At the PBEsol level, wurtzite-stannite Cu₂CdGeS₄ (No. 31) ([001] axis strained uniaxially by +0.8%) shows a hole conductivity effective mass (directional harmonic mean) of 0.311 m_0, an elastic strain energy of 0.419 meV/atom and a uniaxial normal stress (compression negative) of 0.947 GPa.
At the PBEsol level, Pd₃P₂O₈ (No. 2) shows a hole conductivity effective mass (directional harmonic mean) of 2.918 m_0, a Hill shear modulus of 28.33 GPa, a modulus of elasticity (Hill average) of 72.06 GPa, a Hill-averaged Poisson ratio of 0.272 and a polycrystalline longitudinal elastic wave velocity v_l of 4.386 km s⁻¹.
At the LAK level, Al₄Te₄BrClI₂ (No. 1) shows a hole conductivity effective mass (directional harmonic mean) of 0.686 m_0.
According to r²SCAN, hexagonal CdTe has a hole conductivity effective mass (directional harmonic mean) of 0.251 m_0. Measurements on CdTe (zincblende, F-43m) find a hole mass of 0.63 m_e (300 K).
At the r2SCAN+D3(BJ) level, C₂H₁₈CdN₂O₁₂S₂ (No. 2) (external pressure of 0.5 GPa) shows a hole conductivity effective mass (directional harmonic mean) of 3.685 m_0.
At the PBEsol level, MgBeZn₂Se₄ (No. 121) shows a hole conductivity effective mass (directional harmonic mean) of 0.326 m_0, a Hill shear modulus of 27.79 GPa, a modulus of elasticity (Hill average) of 72.73 GPa, an elastic stiffness constant C11 of 90.78 GPa and an elastic stiffness constant C12 of 51.88 GPa.
According to rev-vdW-DF2, tellurite (TeO₂) (ε = +1.6% along [001], all other strain components zero) (remark: doubtful) has a hole conductivity effective mass (directional harmonic mean) of 0.906 m_0.
According to PBEsol, Cu₂ZnGa₂S₅ (No. 8) (+2.4% biaxial strain in (010), no Poisson relaxation) (remark: doubtful: the gap is so narrow that the bands may be inverted) has a hole conductivity effective mass (directional harmonic mean) of 0.714 m_0.
At the TASK level, In₂HfBr₅I (No. 107) shows a hole conductivity effective mass (directional harmonic mean) of 0.875 m_0.
According to LDA, In₂Mg₂O₅ (No. 164) has a hole conductivity effective mass (directional harmonic mean) of 0.765 m_0.
At the LDA level, W₃S₂Se₄ (No. 156) (remark: doubtful) shows a hole conductivity effective mass (directional harmonic mean) of 0.939 m_0.
According to r²SCAN, Ag₄In₄S₆TeSe (No. 1) has a hole conductivity effective mass (directional harmonic mean) of 0.315 m_0.
According to r2SCAN+D3(BJ), Li₂SnBr₆ (No. 162) (remark: doubtful) has a hole conductivity effective mass (directional harmonic mean) of 1.083 m_0.
According to PBEsol, BaSrSbI (No. 160) has a hole conductivity effective mass (directional harmonic mean) of 0.526 m_0, a Hill shear modulus of 13.17 GPa, a modulus of elasticity (Hill average) of 33.27 GPa, an elastic stiffness constant C11 of 44.71 GPa and an elastic stiffness constant C12 of 15.03 GPa.
At the rev-vdW-DF2 level, Ge3SiC4 (P-6m2) (-2% uniaxial strain along [11-20]) shows a hole conductivity effective mass (directional harmonic mean) of 0.620 m_0, an elastic strain energy of 8.087 meV/atom and a uniaxial normal stress (compression negative) of -8.530 GPa.
At the rev-vdW-DF2 level, CoAsO₄ (No. 30) (remark: doubtful: two programs disagree under rev-vdW-DF2) shows a hole conductivity effective mass (directional harmonic mean) of 2.762 m_0 and a ΔE relative to P2/m of 0.50 meV/atom.